Calculated properties

Q: What does GGA-PBEsol give for the strontium hafnium nitride SrHfN<sub>2</sub> (P4/nmm, tetragonal) (in the BaHfN<sub>2</sub> lattice)?
A: The lowest zone-center optical phonon frequency (negative if imaginary) is 44.22 cm^-1, the mean electronic dielectric constant ε<sub>∞</sub> is 6.772 and the directionally averaged long-wavelength refractive index is 2.602.

Task: estimate the HSE result for the calcium zinc oxide Ca<sub>4</sub>ZnO<sub>5</sub> (I4, tetragonal).
Answer: lowest zone-center optical phonon frequency (negative if imaginary) 99.81 cm^-1

Task: estimate the GGA-PBEsol result for the potassium telluride KTe (Pbam, orthorhombic) (-0.8% biaxial strain parallel to (001)).
Answer: lowest zone-center optical phonon frequency (negative if imaginary) 14.42 cm^-1

Task: estimate the GGA-PBEsol result for Hg<sub>3</sub>CdSeS<sub>2</sub>Te (Cm, monoclinic).
Answer: formation energy from the elements -0.26 eV/atom

Task: estimate the HSE result for CdMgSeS (Pmm2, orthorhombic) (-0.75% biaxial strain parallel to (001)).
Answer: calculated E<sub>g</sub> (direct) 1.992 eV, energy relative to the unstrained structure 1.020 meV/atom and average in-plane normal stress (+ tensile, − compressive) -1.076 GPa

Task: estimate the GGA-PBEsol result for the titanium hafnium antimonide TiHfSb (I4mm, tetragonal).
Answer: lowest zone-center optical phonon frequency (negative if imaginary) 145.8 cm^-1, phonon-limited basal-plane resistivity at 300 K 62.91 uOhm cm, phonon-limited electrical resistivity ρ<sub>c</sub> at 300 K 31.17 uOhm cm, total EPC strength λ 0.410 and electron mean free path at 300 K 3.221 nm

Task: estimate the GGA-PBEsol result for LiAg2Si (Fm-3m).
Answer: lowest zone-center optical phonon frequency (negative if imaginary) 104.3 cm^-1, total EPC strength λ 0.327 and electron mean free path at 300 K 14.96 nm

Task: estimate the GGA-PBEsol result for Mg4CdZnO6 (P-3m1) (-2.4% uniaxial strain along [0001]).
Answer: volume 9.9 Å3/atom

Q: What does HSE give for Sr<sub>4</sub>BaN<sub>2</sub>Te<sub>2</sub> (C2/m, monoclinic) (remark: doubtful)?
A: The hole eff. mass (directional harmonic avg.) is 2.019 m_0.

Q: What does r²SCAN+SOC give for V2WTi (Fm-3m) (at 3 GPa)?
A: The volume is 14.4 Å3/atom.

Task: estimate the HSE result for the rhodium boride RhB (P-6m2, hexagonal).
Answer: calculated bandgap energy 0.00 eV

Task: estimate the PET-MAD-S 1.6 (machine-learned potential) result for the Cu-Sn compound Cu<sub>3</sub>Sn (P6<sub>3</sub>/mmc, hexagonal) (-1.5% biaxial strain parallel to (11-20)).
Answer: lowest zone-center optical phonon frequency (negative if imaginary) 74.32 cm^-1